DFT results

When AgGaSn (space group I4mm) (on the lattice of CuGaSn) is calculated with DFT-PBEsol, the average nearest-neighbor distance is 2.792 Å and the average nearest-neighbor distance at the 12-coordinate Ag site is 2.905 Å.

When CuNi2O3 (space group C2/m) is calculated with DFT-HSE06 (remark: doubtful), the net magnetic moment μ is 0.00 μB per atom.

We ran SCAN on NbMo2CrN4 (space group P2/m) (+2.25% uniaxial strain along [100]) and found that its density of states within about 0.2 eV of the Fermi energy is 0.520 states/eV per atom and its highest spin magnetic moment among all atomic sites is 0.000 Bohr magnetons.

We ran DFT-r2SCAN on B20 RuGe (space group P213) and found that its average volume per atom is 14.3 A^3/atom.

We ran DFT-PBE on TiVC2 (space group R-3m) and found that its density of states within about 0.2 eV of the Fermi energy is 0.423 states/eV per atom and its average v_F is 4.039 10⁵ m/s.

When WSiAs (space group P4/nmm) is calculated with DFT-r2SCAN, the K_0 is 178 GPa.

We ran DFT-PBE on Cr3MnSi4 (space group R3) and found that its density of states within about 0.2 eV of the Fermi energy is 0.880 states/eV per atom and its spin polarisation in the vicinity of the Fermi level is 9.40 %.

We ran PET-OMat-S (machine-learned potential) on Mn2NiO3 (space group P-3m1) and found that its elastic constant C44 is 69.68 GPa, its ν_H is 0.292, its isotropic aggregate V_P is 6.776 km/s, its polycrystalline shear wave velocity is 3.670 km/s and its Debye temperature from elastic constants is 552.0 K.

When IMgS2Sc (space group I-4m2) (+1.5% biaxial strain in the (001) plane, other dimensions held) is calculated with PBE0, the calculated lowest direct bandgap is 3.876 eV.

When TaVN2 (space group P-6) is calculated with DFT-r2SCAN, the a-axis length is 5.068 Å, the unit-cell edge length c is 5.564 Å, the mass density is 10.46 g/cm3, the average nearest-neighbor distance is 2.038 Å, the minimum first-shell distance around Ta is 2.015 Å and the maximum first-shell bond length around tantalum is 2.118 Å.

When rock-salt RbCl (space group Fm-3m) (at 4.5 GPa) is calculated with HSE06@PBE, the calculated band gap is 6.83 eV. Experimentally, RbCl (Fm-3m) at ambient pressure has a band gap of 8.29 eV.

When DyNi2Si2 (space group I4/mmm) is calculated with DFT-PBEsol (remark: doubtful), the density of states within about 0.2 eV of the Fermi energy is 1.509 states/eV per atom and the spin polarisation in the vicinity of the Fermi level is -60.37 %.

We ran DFT-r2SCAN on Al2As5Ga4P (space group Cm) (+1.5% biaxial strain in the (100) plane) and found that its average electron effective mass is 0.11 m0.

When HfNTi (space group Cmmm) is calculated with optB88-vdW, the average volume per atom is 13.8 A^3/atom.

When Ni2PCl (space group P-4m2) (+1% biaxial strain in the (001) plane) is calculated with MACE-MPA-0 (machine-learned potential), the strain energy is 0.728 meV per atom and the mean in-plane stress (negative in compression) is 0.701 GPa.

We ran PET-MAD-S 1.6+D3(BJ) (machine-learned potential) on Sb2SSeI2 (space group Pmn21) (-3% biaxial strain in the (001) plane) and found that its average volume per atom is 30.3 A^3/atom.

When Mn3Al (space group Fm-3m) is calculated with DFT-PBE (remark: not the ground state), the Debye temperature from elastic constants is 530.7 K.

When a free-standing 2D crystal of PtSe4Sn (on the lattice of SnPtS4) is calculated with DFT-PBEsol, the average nearest-neighbor distance is 2.513 Å, the vertical distance between the top and bottom atoms is 3.147 Å and the average nearest-neighbor distance at the 3-coordinate Se site is 2.568 Å.

We ran DFT-PBEsol on V3Co (space group Pm-3n) and found that its a-axis length is 4.603 Å, its mass density is 7.213 g/cm3, its average nearest-neighbor distance is 2.369 Å, its minimum first-shell distance around V is 2.301 Å and its maximum first-shell bond length around vanadium is 2.818 Å. Experiment gives it a = 4.681 Å (A15).

When Ag2InLi (space group Fm-3m) (on the lattice of LiAg2Ge) is calculated with PET-OMat-S (machine-learned potential), the K_0 is 95 GPa.

We ran DFT-PBEsol on Ba3O9Ti2Zr (space group P4mm) and found that its formation energy from the elements is -3.26 eV/atom.

When Si3Ti3V2 (space group P63/mcm) (-1.5% biaxial strain in the (10-10) plane) is calculated with DFT-r2SCAN, the average volume per atom is 14.0 A^3/atom.

We ran DFT-PBEsol on tungsten(VI) sulfide (WS3) (space group Pm-3m) (-2.4% biaxial strain in the (111) plane) (remark: doubtful) and found that its strain energy is 10.36 meV per atom.

When NbPt3S6Se2 (space group P2/m) is calculated with PBE+D3(BJ) (remark: doubtful), the density of states within about 0.4 eV of the Fermi energy is 0.360 states/eV per atom.